Mg4Pt5Zn (space group P4/mmm)
functional: DFT (r2SCAN)
interband ε2 (3 eV): 11
interband ε2 (5 eV): 5.1

Dy2Ni2In (space group Cmmm)
functional: DFT (r2SCAN)
interband ε2 (0.5 eV): 64
interband ε2 (0.75 eV): 47
interband ε2 (1 eV): 28
interband ε2 (1.25 eV): 23
interband ε2 (1.5 eV): 23
interband ε2 (2 eV): 15